Computed values

Within optB86b-vdW, a neutral Ag-on-Cu antisite in TiAgCu4 (F-43m) (24-atom cell, from the pure elements) (remark: doubtful: it includes the strain energy of another functional's geometry) is found to have a ΔEf of 0.80 eV.
Within HSE06, copper incorporated on the germanium sublattice in hafnium germanate (I4_1/a) (1/4 substitution) is found to have an a of 4.871 angstrom, a unit-cell parameter c of 10.45 angstrom, an avg. dopant–NN distance (4 neighbors) of 1.852 angstrom and an atomic volume change ΔΩ/Ω0 of 0.186 %.
A neutral Al vacancy in TiAl3 (P63/mmc) (48-atom cell, Al-rich) was studied in HSE06 (remark: doubtful: it includes the strain energy of another functional's geometry), where its ΔEf equals 1.21 eV.
The (010) surface of Sn2Ge3Se4Te (Cm) (4.1 Å film) was studied in PET-MAD-S 1.6 (machine-learned potential), where its surface energy per unit area equals 0.21 J/m2.